First-principles data

| crystal | space group | system | method | bulk elastic modulus [GPa] |
|---|---|---|---|---|
| copper(II) selenide | P-3m1, #164 | - | r2SCAN | 74 |
| ErY<sub>3</sub>Cu<sub>4</sub>Ge<sub>4</sub> | P3m1, #156 | spin-restricted | r²SCAN+rVV10 | 91 |
| MnInAlSe4 | I-4 | - | r²SCAN+rVV10 | 37 |
| Mn<sub>5</sub>SiB<sub>2</sub> | I4/mcm, #140 | - | r2SCAN | 164 |
| Pd<sub>2</sub>HgPb | Fm-3m, #225 | - | r²SCAN+rVV10 | 120 |
| NaAg<sub>2</sub>Cu<sub>2</sub>Fe<sub>5</sub>Se<sub>10</sub> | I-4, #82 | - | r²SCAN+U | 56 |
| Co<sub>3</sub>Mn<sub>4</sub>SiO<sub>13</sub>(OH)<sub>3</sub> | P1, #1 | - | r²SCAN+rVV10 | 228 |
| Lu<sub>2</sub>Fe<sub>3</sub>CoSi<sub>4</sub> | P4/nmm, #129 | - | r2SCAN | 140 |
| HgZn2In4Se9 | P3m1 | - | r²SCAN+rVV10 | 46 |
| Co<sub>2</sub>GaGe | P-6m2, #187 | - | r2SCAN | 158 |
| Na<sub>5</sub>BO<sub>4</sub> | I222, #23 | - | r2SCAN | 63 |
| Mn2HfV2O6 | Pnma | - | r²SCAN+U | 155 |